Calculated properties

| crystal | system | theory | remark | IIR per cell (E ⊥ surface) [km/mol] |
|---|---|---|---|---|
| α-cristobalite SiO2(101) with a single-silanol density of 4.9 nm⁻² | band of the Mo-O stretch of O bonded to Mo (one mode per cell) at the reacting site after the step O-MoOCl3* + H2S → O-MoOCl2(SH)* + HCl (earlier: MoOCl4 binds at O-H and loses Cl as HCl), 1.6 nm² cell | rev-vdW-DF2 | not checked against measurements; the product may have lower forms | 4.7 |
| clean Ir(111) surface | band of the wag of CH2 bonded to two C (2 modes per cell) at the reacting site after the step Ru(EtCp)2 → C14H17Ru* + H* (Ru(EtCp)2 dissociates at a C-H bond of an ethyl's CH3), 1.0 nm² cell | PBEsol | not checked against measurements; the product may have lower forms | 0.3 |